Computed values

| Crystal | Symmetry | Case | Theory | RPBE molecular adsorption energy of H2O [eV] |
|---|---|---|---|---|
| In4AsSe3 | No. 139 | (112)-oriented surface | RPBE | -0.16 |
| ordered Hf0.5Zr0.5Ru | No. 225 | (110)-oriented surface | RPBE | -0.58 |
| copper beryllium sulfide (Cu3BeS4) | No. 121 | (110)-oriented surface | RPBE | -0.70 |
| La2In3Bi3 intermetallic | No. 47 | (112)-oriented surface | RPBE | -0.50 |
| yttrium iridium germanide (YIrGe2) | No. 71 | (103)-oriented surface | RPBE | -0.70 |
| LiTaO3 | Pnma | (010) surface | RPBE | -0.70 |
| zirconium antimonide (Zr2Sb) | No. 139 | (001)-oriented surface | RPBE | -0.42 |
| magnesium titanium nitride (MgTi2N3) | No. 62 | (010)-oriented surface | RPBE | -0.32 |
| Ta7Mo intermetallic | No. 65 | (041)-oriented surface | RPBE | -0.36 |
| scandium hafnium antimonide (ScHf2Sb) | No. 63 | (010)-oriented surface | RPBE | -0.59 |
| Ti3V3Ge5 | C2/m | (100) surface | RPBE | -1.01 |
| HfGeSe | No. 129 | (001)-oriented surface | RPBE | -0.12 |
| magnesium rhodium gallium germanide (Mg2Rh4GaGe) | No. 123 | (112)-oriented surface | RPBE | -0.43 |
| rock salt niobium carbide | - | (100)-oriented surface | RPBE | -0.24 |
| HfTaC2 | R-3m | (10-14) surface | RPBE | -0.42 |
| iridium copper boride (Ir4CuB3) | No. 47 | (001)-oriented surface | RPBE | -0.14 |